DFT results

Task: estimate the r2SCAN meta-GGA result for Cl substituting for Mo at the coincidence interface of tetragonal MoSi2(110) with β-Si3N4(0001) (one solute atom per 0.53 nm², matched at 3:1 surface cells, rotated by 29.9°, Si3N4 strained by 3.1% and 2.8%) (remark: not checked against measurements; an idealized interface, with no sites tried inside the Si3N4; the fracture surfaces are metastable).
Answer: free-surface segregation energy from a substitutional site in bulk MoSi2 (negative if bound) (solute on the MoSi2 fracture surface) -6.89 eV

Task: estimate the DFT-LDA result for HfO2 (polar orthorhombic, Pca2_1) co-doped with Gd on 6.25% and Si on 3.12% of cation sites, with charge-compensating vacancies on 1.56% of the O sublattice (no applied stress, one SQS realization with cell contents Hf29Gd2SiO63) (remark: not checked against measurements).
Answer: Hill bulk modulus 214 GPa and Hill shear modulus 96 GPa

Task: estimate the HSE06//r²SCAN+rVV10 result for bixbyite-type In2O3(111) with 6.8 HF per nm² adsorbed on the clean surface (periodic surface cell, 1.78 nm² in area) (remark: a rebuilt layer, which a real surface needn't reach).
Answer: shift of the vacuum level from the unmodified surface (against the potential deep in the slab) 0.12 eV

Q: What does LC-ωPBE-D3(BJ)/SMD//B3LYP-D4 with no outer waters give for the aqueous conversion of [Ge(OH)3(H2O)2]⁺ (trigonal bipyramidal, singlet) to [Ge(OH)3(H2O)3]⁺ (octahedral, singlet) (liquid water as the balancing species) (remark: not checked against measurements)?
A: The standard Gibbs energy change at 25 °C is 25.3 kJ/mol.

Task: estimate the r²SCAN+rVV10 result for single Ni atom on freestanding 1H-phase WSe2 monolayer with two Se vacancies on opposite faces at nearest sites (remark: not checked against measurements).
Answer: barrier to pass through the sheet from where it lands 1.93 eV

Task: estimate the r²SCAN-D4/SMD//B3LYP-D4 result for the aqueous reaction SiF2(CH2SiH3)2 + H2O → SiH3(CH3) + SiF2(OH)(CH2SiH3) (undissociated molecules at 1 mol/L in pure water, no explicit solvent) (remark: checked against only a few measurements).
Answer: Gibbs energy of reaction at 25 °C -97.6 kJ/mol

Q: What does r²SCAN + harmonic transition-state theory give for a C3≡Si• dangling bond near the SiO2/4H-SiC(11-20) interface (0.8 Å into the 4H-SiC from interface 2, total charge +1, reaction: Si-H + H in a bond of the channel → bare Si + H2) (remark: one path at one site in one model; an end point may not be fully relaxed; a higher saddle may be missing; more than one step, with one saddle converged; only H's modes are counted; no tunnelling; the same calculation in HSE06 missed its lab check)?
A: The kinetic isotope effect on the reverse rate, hydrogen over deuterium (at 125 °C) is 1.3 and the kinetic isotope effect on the reverse rate, hydrogen over deuterium (at 400 °C) is 1.4.

Task: estimate the HSE06 on r²SCAN geometries result for diamond-structure Ge (Fd-3m) in which B replaces 1.85% of the atoms (N_B = 8.1×10²⁰ cm⁻³) (periodically doped with neutral impurities, r2SCAN cell parameters from before doping, excluding SOC, CB edge read at the L point) (remark: this method missed its lab check).
Answer: rise of the absorption edge (undoped host with as many holes in jellium) 0.656 eV, optical effective mass (undoped host with as many holes in jellium) 0.293 m_e and unscreened plasma energy (undoped host with as many holes in jellium) 1.95 eV

Task: estimate the r²SCAN + SOC result for IrIn3 [P42/mnm] (r2SCAN structure).
Answer: mean Fermi velocity 4.17 ×10⁵ m/s

Q: What does r2SCAN meta-GGA give for a Ga atom (bonded to 4 O; 3.53 Å from the defect) at an O vacancy holding one H (charge +1; as H on metal; the missing O was bonded to 3 Ga; nearest metals Ga at 1.8 Å, Ga at 2.0 Å, Ga at 2.3 Å, Zn at 3.2 Å and Ga at 3.3 Å) in non-crystalline Ga-Zn oxide of metal composition Ga:Zn = 2:1 (remark: such values missed their lab check; a learned potential made the glass)?
A: The quadrupole coupling C_Q of ⁷¹Ga is 22.9 MHz and the field-gradient asymmetry η is 0.83.

Q: What does r²SCAN+rVV10 give for polar orthorhombic HfO2 (space group 29) with cation-site Gd at 12.5% and compensating O vacancies on 3.12% of the O sublattice ((001) film, 0% epitaxial strain, one Hf28Gd4O62 SQS supercell)?
A: The volume per cation site is 34.07 Å³, the mean polar displacement of the anions from their fluorite sites is 0.246 Å and the mean in-plane stress (positive if tensile) is 0.0 GPa.

Task: estimate the PBEsol on HSE06 geometries result for the model's 2 O atoms bonded to two Al and one Ga in the amorphous Al2O3 in a stack of amorphous Al2O3 on amorphous In3GaZn2O8 (remark: atoms' shifts narrowly missed their lab check; one small model of the interface; includes this model's interface dipole).
Answer: mean initial-state O 1s binding-energy shift (relative to the mean line inside the amorphous In3GaZn2O8) -0.26 eV, lowest initial-state O 1s binding-energy shift (relative to the mean line inside the amorphous In3GaZn2O8) -0.63 eV and highest initial-state O 1s binding-energy shift (relative to the mean line inside the amorphous In3GaZn2O8) 0.12 eV